Calculated properties

Task: estimate the r²SCAN ΔSCF result for an O atom (neighbours Ga at 1.83 Å (which has 4 O), Ga at 1.92 Å (3 O), In at 2.18 Å (6 O); 3.03 Å from the defect) at an O vacancy holding one H (charge -1; as H on metal; the missing O was bonded to 2 Ga and 1 Zn; nearest metals Ga at 1.6 Å, Zn at 1.6 Å, Ga at 1.9 Å, Zn at 3.6 Å and Ga at 3.8 Å) in amorphous InGaZnO4 (a-InGaZnO4) (remark: not checked against measurements; a learned potential made the glass; metals trap two of the electrons, and in HSE06 such forms are almost never as stable as charge +1; includes a lasting rearrangement of the glass; without the cell's charged background, about 0.2 eV higher per unit of positive charge).
Answer: ΔBE(O 1s) relative to the O mean in the defect-free film -0.12 eV

Q: What does HSE06 give for Ti on Ga's site next to a vacancy of Ga in zinc-blende GaP (space group F-43m) (in the lowest form on its migration path) (remark: not checked against measurements)?
A: The lowest principal value of the elastic dipole tensor for q = -2, EF = E_VBM (positive = expansive) is -5.7 eV, the median eigenvalue of Pij for q = -2 and EF = Ev (positive = lattice expansion) is -3.7 eV and the highest principal component of the elastic dipole tensor, P_max (charge state -2, Fermi level at the valence band maximum, positive for expansion of the host) is -2.5 eV.

Task: estimate the PBE0-D3(BJ)//ωB97X-D3(BJ) result for the gas-phase dissociation InH3(NMe3) → InH2(NMe3) + H (remark: not checked against measurements).
Answer: bond strength (BDE, 0 K) 3.05 eV

Task: estimate the r²SCAN+rVV10 result for the etch step (*Si)GeH3 + HCl(g) → *SiH + GeH3Cl(g) (HCl breaking the last Ge-Si back bond) on Si(111) with one H on each top Si atom (1.15 nm² supercell) (remark: this method missed its lab check on barriers).
Answer: intrinsic activation energy (relative to the adsorbed reactant) 1.60 eV, transition-state energy relative to the separated reactants 1.46 eV, reverse barrier from the adsorbed products 1.81 eV and overall activation energy with desorption included, taken as the largest climb from any state to a later one 1.60 eV